## Zr10CrSb5 (I422), +2% uniaxial strain along [110]
PBE+SOC results
DOS within ~0.4 eV of E_F: 0.841 states/eV per atom